First-principles data

an optimally tuned hybrid (PBE-based, with a spin-orbit correction) run on Cs2Br3Cl3 (Pmc2_1, orthorhombic) finished: theoretical smallest vertical gap minus fundamental gap at the optimally tuned hybrid level = 0.07 eV